First-principles data

crystal, symmetry, case, measured, theory, remark, result
In₄O₄TeSe, "Cmmm, #65", -, -, DFT (r2SCAN), -, mass density 7.120 g cm⁻³; ⟨d_NN⟩ 2.398 Å; lattice parameter a 5.414 Å; cell parameter along the b axis 11.61 Å; unit-cell edge length c 5.414 Å; ⟨d⟩ from the In site to its 4 NNs 2.177 Å
antifluorite dipotassium selenide, -, -1.5% (001) biaxial strain, -, DFT (r2SCAN), -, strain energy 1.877 meV per atom; average in-plane stress (tensile positive) -0.512 GPa
YRe2SiC, Cmcm, -, -, DFT (r2SCAN), -, lattice parameter a 3.945 Å; cell parameter along the b axis 10.86 Å; unit-cell edge length c 7.256 Å; mass density 10.71 g cm⁻³; ⟨d_NN⟩ 2.202 Å; d_min(Si–first shell) 2.466 Å
copper indium selenide, "P-4m2, #115", +1% (001) biaxial strain, -, PBEsol+D3, -, strain energy 0.828 meV per atom; average in-plane stress (tensile positive) 0.552 GPa
ordered Ga₀.₅Al₀.₅As, "P3m1, #156", -1.5% (0001) biaxial strain, -, DFT-PBEsol, -, strain perpendicular to the (0001) plane 0.713 %
ordered Mg₀.₂₅Zn₀.₇₅O, "Imm2, #44", -, -, SevenNet-0 (machine-learned potential), -, volume 11.8 A^3/atom
calcium trisulfide, "Pmm2, #25", -, -, DFT (r2SCAN), doubtful, density of states within about 0.2 eV of the Fermi energy 0.140 states/eV per atom
MgCdPI, "P3m1, #156", +0.5% (0001) biaxial strain, -, PET-OMAD-S+D3(BJ) (machine-learned potential), -, strain energy 0.489 meV per atom; average in-plane stress (tensile positive) 0.539 GPa
molybdenum(IV) selenide, -, two-dimensional (2D) nanosheet, -, DFT-PBEsol, without LO-TO splitting, maximum zone-center phonon frequency (no LO-TO splitting) 355 cm^-1
ideal β-cristobalite germanium oxide, -, -, "GeO2 (amorphous, glass): Young's modulus 43.3 GPa; GeO2 (amorphous, vitreous): shear modulus 18.1 GPa (298 K)", DFT-PBE, -, G_VRH 31.56 GPa; VRH-averaged elastic modulus E 86.23 GPa; second-order elastic constant C11 128.8 GPa; second-order elastic constant C12 96.31 GPa; second-order elastic constant C44 49.17 GPa
HfTi3N4, Pm-3m, on the lattice of Ti3CrN4, -, DFT-PBEsol, -, density of states within about 0.2 eV of the Fermi energy 0.358 states/eV per atom
TaSiC₂, "P6₃mc, #186", -, -, PET-OMAD-S (machine-learned potential), -, G_VRH 87.20 GPa; VRH-averaged elastic modulus E 228.8 GPa; second-order elastic constant C11 346.9 GPa; second-order elastic constant C12 111.3 GPa; second-order elastic constant C13 129.7 GPa; second-order elastic constant C33 396.2 GPa
TaMo3S7Te, Cm, -1% biaxial strain in the (100) plane, -, PBE+D3(BJ), doubtful, density of states within about 0.4 eV of the Fermi energy 0.271 states/eV per atom
ordered W₀.₂₅Mo₀.₇₅Te₂, "Pmm2, #25", -, -, rev-vdW-DF2, doubtful, harmonic mean of the directional hole effective masses 1.500 m_0
BN, -, sheet, -, GFN1-xTB (tight binding), without LO-TO splitting, maximum zone-center phonon frequency (no LO-TO splitting) 1254 cm^-1
cobalt nickel silicide CoNi₃Si₄, "R3, #146", uniaxial strain ∥ [0001]: +1%, -, PET-MAD-S 1.6 (machine-learned potential), -, strain energy 0.403 meV per atom; longitudinal stress in uniaxial tension (+) or compression (−) 1.099 GPa
barium aluminum hafnium oxide BaAl₂HfO₆, "R32, #155", -, -, DFT-PBE, -, mass density 6.912 g cm⁻³; ⟨d_NN⟩ 2.016 Å; lattice parameter a 5.401 Å; unit-cell edge length c 13.29 Å; ⟨d⟩ from the Ba site to its 3 NNs 2.513 Å
PbZn₅S₃Se₃, "P3m1, #156", -, -, r2SCAN+D3(BJ), -, theoretical E_g^dir 1.624 eV
intermetallic Fe₃Sn, "Fm-3m, #225", -, -, MS2, doubtful: it includes the strain energy of another functional's geometry, E_form 0.04 eV per atom
ordered AlP₀.₇₅Sb₀.₂₅, "Cm, #8", shear strain of +2.4% between the [010] and [001] directions, -, LAK, doubtful, harmonic mean of the directional hole effective masses 0.312 m_0
osbornite (titanium mononitride), -, +2.25% biaxial (001) strain at constant perpendicular cell length, -, GFN1-xTB (tight binding), -, strain energy 15.62 meV per atom; average in-plane stress (tensile positive) 10.83 GPa
tantalum silicide Ta₃Si₅, "P4/mmm, #123", pressurized to 10 GPa, -, DFT-PBEsol, -, density of states within about 0.2 eV of the Fermi energy 0.752 states/eV per atom
TiMnO4, Pmn21, -, -, DFT-PBEsol, not the ground state; doubtful, harmonic mean of the directional hole effective masses 5.417 m_0
magnesium germanium nitride, "R-3m, #166", -, -, r2SCAN+D3(BJ), -, volume 9.3 A^3/atom